compound & system & functional & peak restoring force on the NH2 group [eV/Å] & Δz(NH2) at peak force [Å] & polar emission angle of NH2 on clearing the surface [deg] & lateral KE of the ejected NH2 as it comes clear [eV] & KE_rot + KE_vib of NH2 as it clears the surface [eV] & kinetic energy in the slab upon escape of the NH2 species [eV] \\
\hline
AlN(0001) with 0.75 ML NH2 and 0.25 ML NH3 on top Al sites & recoil ejection of NH2 from the surface, NH2 with 1 N-Al bond to the surface given 5.31 eV of translational energy straight out along the normal, its N starting 0.57 Å under the highest atom, single run in a 1.00 nm² cell at 0 K & r2SCAN molecular dynamics & 2.55 & 0.44 & 13 & 0.03 & 0.03 & 0.27 \\